When an F atom (in F4Mo; bonded to Mo; F-Mo 1.82 Å) of reacted MoF6 (split into F4Mo (on Ga and O) and 2 × F (on Ga)) on clean β-Ga₂O₃(010) slab (0.73 nm⁻² coverage) is calculated with r²SCAN on r²SCAN+rVV10 geometries (remark: the surface is metastable, as it has a lower form; other products may be lower), the initial-state Bader charge of F (no core hole) is -0.54 e.
We ran r²SCAN on r²SCAN+rVV10 geometries on an F atom (bonded to Si of the surface; one of 2 alike) of reacted SF6 (split into F4S (with no bond to the surface) and 2 × F (on Si)) on silicon (100) surface in the 2×1 reconstruction with one fluorine atom bonded to each dimer atom (0.85 nm⁻² coverage) (remark: other products may be lower) and found that its initial-state Bader charge of F (no core hole) is -0.84 e, its atoms-in-molecules (AIM) charge on F with the core vacancy present and its charge counted is -0.04 e and its increase in the adsorbate's Bader electron population with the core hole (an overestimate of the charge transfer) is 0.20.
We ran r²SCAN on r²SCAN+rVV10 geometries on a surface F atom (bonded to Hf; 1.7 Å below the adsorbate-free surface's top heavy atom) beside intact adsorbed CO2 on amorphous HfO2 with 6.7 F per nm² (coverage 0.84 per nm²) (remark: one small patch, and a learned potential made the glass; the surface is metastable, as it has a lower form; a bond of the surface opens) and found that its initial-state Bader charge of F (no core hole) is -0.75 e and its atoms-in-molecules (AIM) charge on F with the core vacancy present and its charge counted is 0.02 e.
When an F atom (bonded to W, and to Al of the surface; one of 2 alike) of intact adsorbed WF6 on AlN (0001) face with adsorbed fluorine (F/top-layer Al atomic ratio = 0.75) (1.00 nm⁻² coverage) is calculated with r²SCAN on r²SCAN+rVV10 geometries (remark: the slab has an unscreened polarization field; a bond of the surface opens), the initial-state Bader charge of F (no core hole) is -0.78 e, the atoms-in-molecules (AIM) charge on F with the core vacancy present and its charge counted is -0.04 e, the increase in the adsorbate's Bader electron population with the core hole (an overestimate of the charge transfer) is 0.13 and the range of initial-state F 1s core-level shifts among like atoms (max − min) is 0.09 eV.
We ran r²SCAN on r²SCAN+rVV10 geometries on an F atom (bonded to C, and to Zr of the surface; one of 2 alike) of intact adsorbed octafluorocyclobutane on bare monoclinic ZrO2(-111) (coverage 0.75 per nm²) and found that its initial-state Bader charge of F (no core hole) is -0.67 e, its atoms-in-molecules (AIM) charge on F with the core vacancy present and its charge counted is 0.04 e, its increase in the adsorbate's Bader electron population with the core hole (an overestimate of the charge transfer) is 0.08 and its range of initial-state F 1s core-level shifts among like atoms (max − min) is 0.17 eV.
When the (F(N) + Cd(Ga)) complex in wurtzite GaN (charge -1, atom: F with 2 Ga at 1.88 to 2.03 Å and 1 Cd at 2.24 Å, part of the defect) is calculated with r²SCAN, the ground-state partial charge on fluorine from Bader analysis is -0.83 e.